Computed values

r2SCAN meta-GGA gives GaAl6P7 (space group I-4m2, tetragonal) a frequency of the lowest Γ-point optical mode (negative values denote imaginary frequencies) of 75.46 cm^-1, a directionally averaged lattice thermal conductivity κL at 300 K of 51.20 W m-1 K-1, a lattice contribution to the thermal conductivity normal to the c axis at 300 K of 62.55 W m-1 K-1 and a mean κ_lat of the monoisotopic crystal at T = 300 K of 51.77 W m-1 K-1. HSE06 hybrid DFT predicts that Ru2PtGa4 (space group I4/mmm, tetragonal) has a frequency of the lowest Γ-point optical mode (negative values denote imaginary frequencies) of 28.16 cm^-1. DFT (PBEsol) predicts that Li2PtH6 (space group Fm-3m, cubic) (+1.2% biaxial strain parallel to (001)) has a frequency of the lowest Γ-point optical mode (negative values denote imaginary frequencies) of 177.4 cm^-1, a direction-averaged optical dielectric constant of 4.382, a n_avg (long-wavelength limit, mean over directions) of 2.093 and a ne − no of 0.001. HISS predicts that cubic BN (+2.4% uniaxial strain parallel to [001]) has a frequency of the lowest Γ-point optical mode (negative values denote imaginary frequencies) of 1079 cm^-1. HISS gives phi-AgIn2 (under 0.5 GPa) a frequency of the lowest Γ-point optical mode (negative values denote imaginary frequencies) of 54.30 cm^-1. r2SCAN+rVV10 gives Ta3S2 (space group I4/mmm, tetragonal) a frequency of the lowest Γ-point optical mode (negative values denote imaginary frequencies) of 61.97 cm^-1. r2SCAN meta-GGA predicts that cubic WO3 has a frequency of the lowest Γ-point optical mode (negative values denote imaginary frequencies) of -301.6 cm^-1. r2SCAN meta-GGA predicts that AlN (space group R3m) has a frequency of the lowest Γ-point optical mode (negative values denote imaginary frequencies) of 145.0 cm^-1, a directionally averaged lattice thermal conductivity κL at 300 K of 230.6 W m-1 K-1, a lattice contribution to the thermal conductivity normal to the c axis at 300 K of 254.0 W m-1 K-1 and a mean κ_lat of the monoisotopic crystal at T = 300 K of 230.8 W m-1 K-1. Measurements on AlN (P63mc) find a thermal conductivity of 170 W/(m K) (manufacturer's data) and a thermal conductivity of 260 W/(m K) (substrate ceramic). DFT (PBEsol) predicts that CsLi2Sb (space group Amm2) has a frequency of the lowest Γ-point optical mode (negative values denote imaginary frequencies) of 15.98 cm^-1. DFT (PBEsol) gives TiNi6P4 (space group P-6m2) a frequency of the lowest Γ-point optical mode (negative values denote imaginary frequencies) of 70.00 cm^-1. DFT (PBEsol) gives ordered SnS0.25Se0.75 (space group R-3m, rhombohedral) (-3.6% strain along the [1-100] axis, no transverse cell relaxation) a frequency of the lowest Γ-point optical mode (negative values denote imaginary frequencies) of 50.22 cm^-1. PET-OMat-S (machine-learned potential) gives CaScCo2Pb2 (space group P-3m1, trigonal) a frequency of the lowest Γ-point optical mode (negative values denote imaginary frequencies) of 72.32 cm^-1. vdW-DF2 gives ordered In0.8Al0.2Sb (space group I-4m2, tetragonal) a frequency of the lowest Γ-point optical mode (negative values denote imaginary frequencies) of 29.48 cm^-1. SG4 gives BaHOCl (space group P63mc) a frequency of the lowest Γ-point optical mode (negative values denote imaginary frequencies) of 24.38 cm^-1, a direction-averaged optical dielectric constant of 2.839, a n_avg (long-wavelength limit, mean over directions) of 1.685 and a ne − no of -0.024. SevenNet-l3i5+D3(BJ) (machine-learned potential) gives 1T-PtS2 (-3% biaxial strain parallel to (10-10)) a frequency of the lowest Γ-point optical mode (negative values denote imaginary frequencies) of 229.9 cm^-1. DFT (PBEsol) predicts that Hf2Zr4B3C (space group C2, monoclinic) has a frequency of the lowest Γ-point optical mode (negative values denote imaginary frequencies) of 81.96 cm^-1. HSEsol gives NiAlGe (space group F-43m, cubic) (+0.8% uniaxial strain parallel to [110]) a frequency of the lowest Γ-point optical mode (negative values denote imaginary frequencies) of 214.7 cm^-1. SevenNet-0 (machine-learned potential) predicts that HgZn4Se2Te3 (space group R3m, rhombohedral) has a frequency of the lowest Γ-point optical mode (negative values denote imaginary frequencies) of 21.39 cm^-1. DFT (PBEsol) gives thortveitite-type Sc2Si2O7 (under 12 GPa) a frequency of the lowest Γ-point optical mode (negative values denote imaginary frequencies) of 116.5 cm^-1. r2SCAN meta-GGA predicts that Sc2ZrGaC (space group P4/mmm, tetragonal) has a frequency of the lowest Γ-point optical mode (negative values denote imaginary frequencies) of 131.5 cm^-1. r2SCAN meta-GGA predicts that BeZn3Se4 (space group Pm) has a frequency of the lowest Γ-point optical mode (negative values denote imaginary frequencies) of 58.17 cm^-1, a direction-averaged optical dielectric constant of 6.108 and a n_avg (long-wavelength limit, mean over directions) of 2.471. DFT (PBEsol) predicts that Ru3Sb (space group P63/mmc, hexagonal) has a frequency of the lowest Γ-point optical mode (negative values denote imaginary frequencies) of -80.41 cm^-1. PET-MAD-S 1.6 (machine-learned potential) gives InAl3Sb2P2 (space group P3m1, trigonal) a frequency of the lowest Γ-point optical mode (negative values denote imaginary frequencies) of 42.75 cm^-1. r2SCAN meta-GGA gives Sc6CuAuIn4 (space group I4/mmm, tetragonal) a frequency of the lowest Γ-point optical mode (negative values denote imaginary frequencies) of -29.66 cm^-1. DFT (PBEsol) gives B2CTe (space group I-42d, tetragonal) a frequency of the lowest Γ-point optical mode (negative values denote imaginary frequencies) of 172.5 cm^-1. MACE-MPA-0 (machine-learned potential) gives Au2InAlS2Se2 (space group P1, triclinic) a frequency of the lowest Γ-point optical mode (negative values denote imaginary frequencies) of 40.46 cm^-1. DFT-LDA gives Ba2TiSnS6 (space group Fm-3m, cubic) a frequency of the lowest Γ-point optical mode (negative values denote imaginary frequencies) of -133.2 cm^-1. SevenNet-0 (machine-learned potential) predicts that TiS (space group P63/mmc, hexagonal) has a frequency of the lowest Γ-point optical mode (negative values denote imaginary frequencies) of 176.4 cm^-1. AM05 gives SbSO (space group I4/mmm) (-1% uniaxial strain along [110]) a frequency of the lowest Γ-point optical mode (negative values denote imaginary frequencies) of 44.55 cm^-1. SOGGA gives ordered BeS0.5Se0.5 (space group P-4m2, tetragonal) a frequency of the lowest Γ-point optical mode (negative values denote imaginary frequencies) of 176.7 cm^-1. HSE12 gives BaCaO2 (space group P4/mmm) a frequency of the lowest Γ-point optical mode (negative values denote imaginary frequencies) of -182.6 cm^-1. DFT (PBEsol) predicts that Ta3AlC (space group Cmcm, orthorhombic) (constrained to the Ta3GaC lattice) has a frequency of the lowest Γ-point optical mode (negative values denote imaginary frequencies) of 95.61 cm^-1.